Formula & Case & Method & Remark & Result \\
\hline
EtOH adsorbed on α-quartz SiO2(0001) with 9.7 geminal silanols per nm² & coverage 0.70 per nm², intact & CCSD(T)-corrected RPA+rSE//r2SCAN+rVV10 & this method missed its lab check & adsorption energy (negative if bound) -0.59 eV \\
HfCp(NMe2)3 adsorbed on Mo(110), with half a layer of O in threefold hollows (2×1) & coverage 0.89 per nm², intact & rev-vdW-DF2 & not checked against measurements; at best metastable, as a reacted form is lower in r2SCAN+rVV10 & adsorption energy (negative if bound) -1.49 eV \\
CH2F2 adsorption on OH- and H-covered Si(100)-2×1, one OH and one H per dimer, all OH on the same side of the row & coverage 0.85 per nm², intact & ωB97M-V//r2SCAN+rVV10 & not checked against measurements & adsorption energy (negative if bound) -0.36 eV \\
NH3 on non-crystalline HfO2 with 6.7 F per nm² & coverage 0.84 per nm², intact & RPA+rSE@PBEsol//r2SCAN+rVV10 & not checked against measurements; one small patch, and a learned potential made the glass; the surface is metastable, as it has a lower form; a bond of the surface opens & adsorption energy (negative if bound) -1.53 eV \\
Si2H6 adsorbed on germanium (100)-(2×1) terminated with one Cl per dimer atom & coverage 0.78 per nm², intact & rev-vdW-DF2//r2SCAN+rVV10 & not checked against measurements; at best metastable, as a reacted form is lower in r2SCAN+rVV10 & adsorption energy (negative if bound) -0.21 eV \\
NH2-adsorbed hydroxylated α-Al2O3 (0001) surface, 15.3 bridging OH groups/nm² & coverage 0.73 per nm², intact & ωB97M-V//r2SCAN+rVV10 & not checked against measurements & adsorption energy (negative if bound) -0.39 eV \\
RuO3 on the (0001) surface of ruthenium precovered with 5.9 iodine atoms per nm² & 1.02 nm² cell & RPBE//rev-vdW-DF2 & the same calculation in rev-vdW-DF2 missed its lab check on clean surfaces & adsorption energy E_ads (negative = bound) -1.19 eV; weakening of adsorption relative to the clean surface (positive if weaker) 2.37 eV \\
CoCp(CO)2 adsorbed on bare C54-TiSi2(001) & coverage 0.64 per nm², intact & optB88-vdW & not checked against measurements; the thin slab distorts; the surface is metastable, as it has a lower form; at best metastable, as a reacted form is lower in r2SCAN+rVV10; a bond of the surface opens & adsorption energy (negative if bound) -3.05 eV \\
adsorbed atomic Cl on Ni/Si-terminated, (111)-oriented NiSi predosed with Si to a coverage of 2.6 × 10¹⁴ adatoms/cm² & 1.16 nm² cell & rev-vdW-DF2 & this method missed its lab check on clean surfaces & adsorption energy E_ads (negative = bound) -3.51 eV; weakening of adsorption relative to the clean surface (positive if weaker) 0.33 eV \\
WO2/t-WSi2(112) (Si-terminated) & - & RPBE//rev-vdW-DF2 & the same calculation in rev-vdW-DF2 missed its lab check; the surface itself rearranges & adsorption energy E_ads (negative = bound) -4.90 eV; formation energy with W(s), H2O(g) and H2(g) as reference states -1.11 eV \\
Zn(C2H5)2 adsorbate on the bare Al(111) surface & coverage 0.91 per nm², intact & vdW-DF2 & the same calculation in r2SCAN+rVV10 missed its lab check; at best metastable, as a reacted form is lower in r2SCAN+rVV10 & adsorption energy (negative if bound) -0.48 eV \\
MoCl5 adsorbate on a clean CoSi2(111) substrate ending in a Si/Co/Si trilayer & coverage 0.91 per nm², intact & r2SCAN+rVV10 & not checked against measurements; at best metastable, as a reacted form is lower in r2SCAN+rVV10 & adsorption energy (negative if bound) -3.39 eV \\